Formula  Case  Method  Remark  net energy change on reversing the polarization from down to up [J m⁻²]
a shorted capacitor of wurtzite Al0.67Sc0.33N (0001) between Ti-ended TiN(111) electrodes  8 cation planes thick, ordered alloy with zigzag chains of the rarer cation, rock-salt TiN strained to fit the film, single domain, with 1/3 O added for each outermost cation at its top interface  PBEsol on r²SCAN+rVV10 geometries  not checked against measurements; the electrode is strained by up to 5.6%; an interface reacted  -0.42
short-circuited TiN(111)/Hf₀.₅Zr₀.₅O₂(001)/TiN(111) capacitor with a polar Pca2_1 film and Ti-terminated electrodes  8 cation planes thick, ordered alloy, rock-salt TiN strained to fit the film, single domain, polarization counted from cubic fluorite, with Si in place of all the outermost cations at its top interface  spin-polarized r²SCAN+rVV10 on geometries relaxed without spin  not checked against measurements; an interface reacted  -0.02
short-circuited TiN(111)/ZrO₂(001)/TiN(111) capacitor with a polar Pca2_1 film and Ti-terminated electrodes  8 cation planes thick, rock-salt TiN strained to fit the film, abrupt single-domain model, polarization counted from cubic fluorite, with 1/2 O removed and 1/2 N added for each outermost cation at its top interface  PBEsol with a finer k-mesh on r²SCAN+rVV10 geometries  not checked against measurements  -0.20
a shorted capacitor of polar (Pca21) Hf0.5Zr0.5O2 (001) between O-ended IrO2(100) electrodes  8 cation planes thick, ordered alloy, rutile IrO2 strained to fit the film, abrupt single-domain model, polarization counted from cubic fluorite, with 1/2 O added and 1/2 H added for each outermost cation at its top interface  LDA on r²SCAN+rVV10 geometries  not checked against measurements  -0.92
shorted Hf₀.₅Zr₀.₅O₂-based FeCAP (Pca21 phase, (111) orientation) with Pt(111) electrodes  6 cation planes thick, ordered alloy, fcc Pt strained to fit the film, abrupt single-domain model, polarization counted from cubic fluorite, with 1 O added for each outermost cation at its top interface  PBEsol with a finer k-mesh on r²SCAN+rVV10 geometries  not checked against measurements; an electrode reconstructed; an energy is sensitive to the k-mesh  -0.30
short-circuited Cr/PbZr₀.₅Ti₀.₅O₃/Cr heterostructure (tetragonal P4mm film, all layers (001)-oriented)  16 cation planes thick, ending in (Zr,Ti)O2 below and PbO above, ordered alloy, bcc Cr strained to fit the film, abrupt single-domain model  spin-polarized r²SCAN+rVV10 on geometries relaxed without spin  not checked against measurements; an energy is sensitive to spin  0.47
short-circuited RuO₂(100)/Hf₀.₅Zr₀.₅O₂(001)/RuO₂(100) capacitor with a polar Pca2_1 film and O-terminated electrodes  8 cation planes thick, ordered alloy, rutile RuO2 strained to fit the film, abrupt single-domain model, polarization counted from cubic fluorite, with 1/2 O added for each outermost cation at its top interface  PBEsol with a finer k-mesh on r²SCAN+rVV10 geometries  not checked against measurements  -0.72
a shorted capacitor of polar (Pca21) HfO2 (001) between Ti-ended TiN(111) electrodes  8 cation planes thick, rock-salt TiN strained to fit the film, abrupt single-domain model, polarization counted from cubic fluorite, with 1/2 O removed and 1/2 N added for each outermost cation at its top interface  PBEsol on r²SCAN+rVV10 geometries  not checked against measurements  -0.11